According to hybrid DFT (HSE06), orthorhombic Fr₃CsBrCl₃ (space group Amm2, orthorhombic) has a theoretical minimum vertical band gap of 5.364 eV and a median of the optical transition energies of 11.85 eV.
At the PBEsol+DMFT level, tetragonal TiAg₂Al (space group P4/mmm, tetragonal) (on the lattice of TiCu2Al) shows a theoretical electronic band gap of 0.00 eV.
At the PBEsol+DMFT level, V5Ru4Co (space group P4/mmm) shows a largest persistent d-electron local moment in the paramagnet of 0.858 μB, a maximum instantaneous local moment of a d shell of 1.927 μB and an effective mass enhancement of 1.744.
At the DFT (PBEsol) level, InBiO4 (space group Cmcm) (remark: doubtful: the gap is so narrow that the bands may be crossed or inverted) shows a theoretical electronic band gap of 0.06 eV.
According to TM, tetragonal BaCrS₂ (space group P4/nmm, tetragonal) (+1.5% biaxial strain in the (001) plane) has a total magnetic moment per atom of 1.00 μB/atom.
At the DFT-LDA level, rhombohedral Na₂CdMnCl₆ (space group R3, rhombohedral) (remark: doubtful) shows an orientationally averaged effective hole mass (harmonic average) of 1.389 m₀.
According to DFT (PBEsol), rhombohedral Sr₃RuO₆ (space group R3̄, rhombohedral) has a total magnetic moment per atom of 0.20 μB/atom.
According to DFT (r2SCAN), orthorhombic MnFeCoNi₅ (space group Amm2, orthorhombic) (remark: doubtful: two programs disagree under PBEsol) has a spin polarisation in the vicinity of the Fermi level of -47.20 %.
According to DFT-LDA, monoclinic MoIrNi (space group P2₁/m, monoclinic) has a theoretical electronic band gap of 0.00 eV.
According to DFT (r2SCAN), CrHfCN (space group I-4m2) has a total magnetic moment per atom of 0.66 μB/atom.
At the DFT (r2SCAN) level, tetragonal SrInAlS₄ (space group P4/nbm, tetragonal) shows a mean atomic volume of 25.6 Å³/atom.
At the GW (G0W0@PBE) level, cubic CSe₂ (space group Pa3̄, cubic) (at 1 GPa) shows a theoretical electronic band gap of 3.84 eV.
According to TASK, orthorhombic Y₂ScAlN₄ (space group Pmm2, orthorhombic) has a theoretical electronic band gap of 1.14 eV.
According to WC, trigonal In₂Al₄P₃Sb₃ (space group P3m1, trigonal) (-1% biaxial strain in the (0001) plane) has a theoretical electronic band gap of 0.00 eV.
According to PET-OMat-S (machine-learned potential), Zr6P3Se4S2 (space group C2/m) (remark: doubtful: it includes the strain energy of another functional's geometry) has a formation energy of -1.42 eV atom⁻¹.
At the HSE06+D3 level, β-InSe shows a unit-cell parameter a of 4.028 Å, a c-axis lattice parameter of 17.24 Å, a crystallographic density Dx of 5.316 g/cm³, a mean nearest-neighbor separation of 2.640 Å, a smallest first-neighbour distance of indium of 2.640 Å and a longest In–neighbour distance in the first coordination sphere of 2.789 Å. As measured, it has a = 4, c = 16.62 Å (β, exfoliated flakes, X-ray diffraction) and a density of 5.55 g/cm³ (hexagonal).
According to hybrid DFT (HSE06), SnTe2 (space group Pa-3) (started as Pbca) (remark: doubtful: it includes the strain energy of another functional's geometry) has a total energy with respect to the pyrite-type structure of 0.010 meV/atom.
According to CHGNet 0.3.0+D3(BJ) (machine-learned potential), orthorhombic C₄H₆N₂Te₂Si (space group Pmmn, orthorhombic) (at 1 GPa) has a mean atomic volume of 13.1 Å³/atom.
According to PBEsol+D3, orthorhombic Cs₃H₂F (space group Immm, orthorhombic) has a softest optical mode frequency at q = 0 (negative if unstable) of 39.30 cm-1.
According to DFT (PBEsol), monoclinic HfTaNb₂O₈ (space group C2/m, monoclinic) has a theoretical electronic band gap of 0.00 eV.
According to rVV10, trigonal TaWMo₂S₈ (space group P3m1, trigonal) has a bulk modulus of 58 GPa.
At the DFT (r2SCAN) level, monoclinic InAl₂P₃ (space group C2/m, monoclinic) (at 1 GPa) (remark: doubtful) shows a conduction-band effective mass of 0.24 m₀.
At the DFT (PBEsol) level, tetragonal Ti₂Ni₄CdGa (space group P4/mmm, tetragonal) shows a mean atomic volume of 13.0 Å³/atom.
According to HSE06+D3, O1-NiO₂ (+1.6% uniaxial strain along [1-100]) (remark: doubtful: the k-points may have missed a band edge, or a crossing of bands) has a theoretical electronic band gap of 2.54 eV.
At the MACE-MPA-0 (machine-learned potential) level, tetragonal Sc₃ZrAu₂ (space group P4/mmm, tetragonal) shows a mean atomic volume of 20.9 Å³/atom.
At the GW (G0W0@r2SCAN) level, orthorhombic ordered Ga₀.₂₅Al₀.₇₅P (space group Pmm2, orthorhombic) (+0.75% biaxial strain in the (100) plane) shows a theoretical electronic band gap of 2.44 eV.
According to HSE06+D3, HgN3 (space group P21/c) (at 0.5 GPa) has a theoretical electronic band gap of 3.38 eV.
According to r2SCAN+D3(BJ), trigonal Hf₂SnS₄Te₂ (space group P3m1, trigonal) (-2.4% biaxial strain in the (0001) plane) has a mean atomic volume of 24.4 Å³/atom.
According to MACE-MPA-0 (machine-learned potential), orthorhombic Cr₂PtB₂ (space group Immm, orthorhombic) (remark: not the ground state; doubtful: the cell is unstable against strain in DFT) has a bulk modulus of 239 GPa.
At the HSE06+BSE level, Ca4ZnO5 (space group I4) shows a refractive index at λ = 589 nm from the Bethe–Salpeter equation of 1.996.
At the DFT (PBEsol) level, trigonal Hg₆S₄SeTe (space group P3m1, trigonal) shows a mean atomic volume of 27.6 Å³/atom.
At the rev-vdW-DF2 level, TiMo3S2Se4Te2 (space group P3m1) shows a formation energy of -0.69 eV atom⁻¹.